First-principles data

Formula, Symmetry, Method, Average DOS within approximately ±0.2 eV of the Fermi level [states/eV per atom], Average Fermi velocity [10⁵ m/s]
titanium (Ti), #225, WC, 1.651, 3.564